Simulation summary

the gas-phase dissociative ionization e⁻ + SiF(OMe) → SiF⁺ + OCH3 + 2 e⁻ by PBE0-D3(BJ)//ωB97X-D3(BJ) (remark: not checked against measurements) => reaction threshold energy from thermochemistry at 0 K 12.25 eV
reaction CoO(Cp)* → Co(Cp)* + O* on Co(0001) by RPBE//rev-vdW-DF2 (remark: this method puts whole depositions too far uphill) => ΔE_rxn (species adsorbed separately) -0.02 eV
hexagonal InN (P63mc), inversion domain boundary of the type IDB* on (10-10) by HSE06 on r²SCAN geometries (remark: not checked against measurements) => planar fault energy 194 mJ/m²
glassy In2O3, O atom (bonded to 4 In; 3.74 Å from the defect) at interstitial H (charge -1; as a hydroxyl; nearest metals In at 2.3 Å, In at 2.6 Å, In at 2.7 Å, In at 2.8 Å and In at 3.0 Å) by HSE06 on r²SCAN geometries (remark: such values missed their lab check; a learned potential made the glass; it may ionize in a larger cell; metals trap two of the electrons, and in HSE06 such forms are almost never as stable as charge +1; includes a lasting rearrangement of the glass) => ¹⁷O quadrupolar coupling constant C_Q 2.26 MHz